DFT results

HSE06 on r2SCAN geometries predicts that a Ga atom (bonded to 4 O; 3.32 Å from the defect) at an O vacancy with two H 3.4 and 5.8 Å away (charge +2; as one H on metal and a hydroxyl; the missing O was bonded to 2 Ga and 1 Zn; the metals nearest to the vacant site are Ga at 1.7 Å, Ga at 2.0 Å, Zn at 2.2 Å, Ga at 3.3 Å and Zn at 3.4 Å) in amorphous Ga-Zn-O with Ga:Zn = 2:1 (remark: such values missed their lab check; a learned potential made the glass; includes a lasting rearrangement of the glass) has a quadrupole coupling C_Q of ⁷¹Ga of 17.9 MHz.

r²SCAN predicts that a Ga atom (bonded to 4 O; 3.16 Å from the defect) at an O vacancy holding two H (charge +2; as one H on metal and a hydroxyl; the missing O was bonded to 1 In and 2 Ga; nearest metals Ga at 1.8 Å, Ga at 1.9 Å, In at 2.5 Å, Ga at 3.2 Å and Ga at 3.6 Å) in amorphous In-Ga oxide (In:Ga = 1:5) (remark: such values missed their lab check; a learned potential made the glass) has a quadrupole coupling C_Q of ⁷¹Ga of -19.6 MHz and a field-gradient asymmetry η of 0.38.

LAK on r2SCAN geometries gives a Ga atom (bonded to 4 O; 3.80 Å from the defect) at an O vacancy holding one H (charge +1; as H on metal; the missing O was bonded to 3 Ga and 1 Zn; nearest metals Ga at 1.7 Å, Ga at 2.1 Å, Ga at 2.3 Å, Zn at 2.8 Å and Ga at 3.5 Å) in amorphous Ga-Zn-O with Ga:Zn = 5:1 (remark: such values missed their lab check; a learned potential made the glass) a quadrupole coupling C_Q of ⁷¹Ga of -18.6 MHz.

HSE06 on r2SCAN geometries gives a Ga atom (bonded to 5 O; 3.31 Å from the defect) at interstitial H (charge +1; as a hydroxyl; nearest metals Ga at 2.4 Å, Ga at 2.5 Å, Ga at 2.5 Å, Zn at 2.6 Å and In at 3.1 Å) in amorphous phase of In-Ga-Zn-O with 1:3:2 cation stoichiometry (remark: such values missed their lab check; a learned potential made the glass) a quadrupole coupling C_Q of ⁷¹Ga of 9.7 MHz.

LAK on r2SCAN geometries gives a Ga atom (bonded to 5 O; 2.59 Å from the defect) at interstitial H (charge -1; as a hydroxyl; nearest metals Ga at 2.6 Å, In at 2.7 Å, In at 2.9 Å, In at 2.9 Å and Ga at 2.9 Å) in amorphous In-Ga-O with In:Ga = 1:1 (remark: such values missed their lab check; a learned potential made the glass; metals trap two of the electrons, and in HSE06 such forms are almost never as stable as charge +1) a quadrupole coupling C_Q of ⁷¹Ga of -9.8 MHz.

LAK on r2SCAN geometries predicts that a Ga atom (bonded to 4 O at 1.79 to 1.88 Å) (the lower in coupling of 2 such) in amorphous Ga-Zn-O with Ga:Zn = 1:5 (defect-free quenched configuration #5) (remark: such values missed their lab check; a learned potential made the glass) has a quadrupole coupling C_Q of ⁷¹Ga of -13.4 MHz.

r2SCAN with semicore states gives a Ga atom (bonded to 4 O at 1.82 to 1.85 Å) in amorphous In-Ga-Zn oxide (In:Ga:Zn = 1:4:1) (defect-free, quenched sample 6) (remark: such values missed their lab check; a learned potential made the glass; the sign means little, as η is near 1) a quadrupole coupling C_Q of ⁷¹Ga of -10.1 MHz.

HSE06 on r2SCAN geometries predicts that a Ga atom (bonded to 4 O; 2.86 Å from the defect) at interstitial H (charge -1; as a hydroxyl; nearest metals Ga at 2.3 Å, Zn at 2.5 Å, Zn at 2.8 Å, Ga at 2.9 Å and In at 2.9 Å) in amorphous In-Ga-Zn oxide (In:Ga:Zn = 2:3:1) (remark: such values missed their lab check; a learned potential made the glass; it may ionize in a larger cell; metals trap two of the electrons, and in HSE06 such forms are almost never as stable as charge +1) has a quadrupole coupling C_Q of ⁷¹Ga of -14.4 MHz.